Computed values

CoK2N6NaO12 in Fm-3, cubic by r²SCAN+U → number of electrons in occupied 2p states per O atom 4.5, VBM-referenced center of mass of the occupied O 2p partial DOS -3.56 eV
KS4Ta in C2/c, monoclinic by r²SCAN+rVV10 → electric field gradient Vzz at K -0.85 ×10²¹ V/m², (Vxx − Vyy)/Vzz at the K site 0.49, magnitude of CQ(K) 1.25 MHz, highest K NQR frequency 0.647 MHz, electric field gradient Vzz at Ta -20.5 ×10²¹ V/m², (Vxx − Vyy)/Vzz at the Ta site 0.88
AgCl6V in R-3, rhombohedral by HSE06 → calculated band gap 1.3 eV
Ti3TaSn2C2 in P3m1 by r²SCAN → R(450 nm) 47 %, R(550 nm) 45 %, R(633 nm) 45 %, R(650 nm) 47 %
SrWN3 in C2/m by r²SCAN → formation enthalpy -0.8 eV atom⁻¹
CsCuWS4 in P21/m by r²SCAN+rVV10 → mean Bader effective charge QB of Cs 0.84 e, mean Bader effective charge QB of Cu 0.52 e, mean Bader effective charge QB of W 1.75 e, mean Bader effective charge QB of S -0.78 e
SrAu2GaAl in P4/nmm by r²SCAN (remark: metallic, and in good metals electrons carry most of the heat) → B/G 2.69, longitudinal sound velocity 3.64 km/s, speed of sound (transverse waves) 1.82 km/s, average sound velocity 2.04 km/s, θD 219 K, κL,min 0.53 W/(m·K)
Br8Cd2RbSc in C2/m, monoclinic by r²SCAN+rVV10 → formation enthalpy -1.4 eV atom⁻¹
beta-Ge2Hg3K2S8 by HSE06 → calculated smallest direct gap 2.99 eV, calculated E_gap with SO coupling 2.33 eV, calculated Eg^dir (with SOC) 2.97 eV [experiment: band gap 2.7 eV (monoclinic)]
O23Rb6Si10 in Amm2, orthorhombic by r²SCAN → stiffness coefficient c44 23.0 GPa, stiffness coefficient c55 29.5 GPa, stiffness coefficient c66 26.0 GPa
Cr3Pt5 in Cmmm, orthorhombic by r²SCAN → V/N 15 Å³/atom
CaIn7 in Fm-3m by r²SCAN → R(450 nm) 85 %, R(550 nm) 87 %, R(633 nm) 88 %, R(650 nm) 88 %
Au4In2BiSb in I4/mmm by HSE06 → calculated E_gap with SO coupling 0.00 eV
AuCTa2 in P63/mmc, hexagonal by r²SCAN → formation enthalpy -0.5 eV atom⁻¹
Ba2GaGe3Mg4 in P-4m2, tetragonal by r²SCAN → ε1 at 633 nm 8.1, imaginary part of the dielectric constant at a wavelength of 633 nm 11
K2O6TeTi in R3, rhombohedral by r²SCAN shifted to the HSE06 gap → RI at 589 nm (polarization ⊥ c) 1.91, refractive index at 589 nm for light polarized along c 1.81
AgIn5Rh4 in P4/mmm, tetragonal by r²SCAN → plasma energy ħω_p 4.74 eV, rms electron group velocity at EF 6.33 ×10⁵ m/s, ρ0 × λ 15.3 ×10⁻¹⁶ Ω m², lowest Drude plasma frequency 4.45 eV, ωp,max 5.27 eV, ρ × λ (best axis) 12.1 ×10⁻¹⁶ Ω m²
Ba2GaS5Ti in Cmc21, orthorhombic by r²SCAN+rVV10 → magnitude of CQ(Ti) 34.7 MHz, highest Ti NQR frequency 7.39 MHz
B2Br8Sr in C2/c, monoclinic by r²SCAN+rVV10 → E_hull 28 meV atom⁻¹, cohesive energy 3.44 eV atom⁻¹, D_calc 3.84 g/cm3
F13Hf2Na5 in C2/m, monoclinic by r²SCAN → distance between the nearest hafnium and fluorine atoms 2.04 Å, distance between the nearest sodium and fluorine atoms 2.28 Å
LaSn2Se4 in Cmcm by r²SCAN+rVV10 → Fermi-level DOS projected onto La 5d orbitals (per eV per La atom) 0.25, Fermi-level DOS projected onto La 4f orbitals (per eV per La atom) 0.10, Fermi-level DOS projected onto Sn 5s orbitals (per eV per Sn atom) 0.45, Fermi-level DOS projected onto Sn 5p orbitals (per eV per Sn atom) 0.11, Fermi-level DOS projected onto Se 4p orbitals (per eV per Se atom) 0.40
O13Sr5V3 in P63/m, hexagonal by HSE06 → calculated smallest direct gap 3.50 eV
B2Mn5Ti3 in P4/mbm, tetragonal by r²SCAN → electric field gradient Vzz at B -0.49 ×10²¹ V/m², (Vxx − Vyy)/Vzz at the B site 0.04, magnitude of CQ(B) 0.484 MHz, highest B NQR frequency 0.242 MHz
BiPd6Sc in P4/mmm, tetragonal by r²SCAN (remark: metallic, and in good metals electrons carry most of the heat) → B/G 2.65, longitudinal sound velocity 4.49 km/s, speed of sound (transverse waves) 2.25 km/s, average sound velocity 2.52 km/s, θD 296 K, κL,min 0.77 W/(m·K)